PBEsol run on YScIn2N4 in R3m, No. 160, -2% axial strain in the [0001] direction finished: E_strain = 4.806 meV atom⁻¹, uniaxial tensile stress (negative in compression) = -5.965 GPa